Simulation summary

When Co2Cu2Al in Imm2 (-0.5% uniaxial strain along [100]) is calculated with PBEsol (remark: doubtful), the σ_uniaxial (tensile > 0) is -0.593 GPa.
We ran PBEsol on SrCo2P2 in I4/mmm (+1.6% uniaxial strain along [001], other dimensions held) (remark: doubtful) and found that its σ_uniaxial (tensile > 0) is 1.478 GPa.
When V₂Ti₃N₅ in R3̄m, rhombohedral (+1% uniaxial deformation along [0001]) is calculated with PBEsol, the σ_uniaxial (tensile > 0) is 4.088 GPa.
We ran PBE on CaRh2O4 in Fd-3m (+4.5% uniaxial strain along [111]) and found that its σ_uniaxial (tensile > 0) is 7.011 GPa.